monoclinic gallium(III) oxide, (Li(Ga) + S(O)) complex by HSE => metastable triple donor level (3+/2+) above E_v 1.56 eV, metastable triple donor level (3+/2+) below E_c 2.62 eV, metastable double donor level (2+/+) above E_v 2.87 eV, metastable double donor level (2+/+) below E_c 1.31 eV, metastable donor level (+/0) above E_v 2.02 eV, metastable donor level (+/0) below E_c 2.17 eV
diamond cubic Si (space group Fd-3m), C on Si's site next to interstitial Cu by r²SCAN (remark: C_Si–Cu_i(0) is lower with its parts further apart; the host may rearrange around C_Si–Cu_i(-1)) => metastable acceptor level (0/−) above E_v 0.80 eV
low quartz (silicon dioxide), (Hf(Si) + K(i)) complex by r²SCAN (remark: the host may rearrange around Hf_Si–K_i(0)) => metastable donor level (+/0) above E_v 5.84 eV
orthorhombic hafnia (HfO2) (space group Pca21), (Sr(Hf) + Ti(Hf)) complex by r²SCAN => metastable double acceptor level (−/2−) above E_v 0.47 eV
rutile stannic oxide, (V(O) + V(Sn)) complex by HSE (remark: the host may rearrange around v_O–v_Sn(+1); v_O–v_Sn can rearrange into a lower defect) => metastable donor level (+/0) above E_v 1.84 eV, metastable donor level (+/0) below E_c 1.00 eV
tetragonal hafnium orthosilicate (HfSiO4) (space group I41/amd), (Si(Hf) + H(i)) complex by HSE => metastable donor level (+/0) above E_v 4.45 eV, metastable donor level (+/0) below E_c 2.79 eV, metastable acceptor level (0/−) above E_v 3.48 eV, metastable acceptor level (0/−) below E_c 3.76 eV, metastable double acceptor level (−/2−) above E_v 7.08 eV, metastable double acceptor level (−/2−) below E_c 0.16 eV
wurtzite GaN (space group P63mc), Si on Ga's site next to a vacancy of N by HSE => metastable triple donor level (3+/2+) above E_v 0.23 eV, metastable triple donor level (3+/2+) below E_c 2.96 eV
indium(III) phosphide (InP), (C(P) + Zn(In)) complex by HSE (remark: C_P–Zn_In(+2) can rearrange into a lower defect; the host may rearrange around C_P–Zn_In(+2)) => metastable double donor level (2+/+) above E_v 0.14 eV, metastable double donor level (2+/+) below E_c 1.21 eV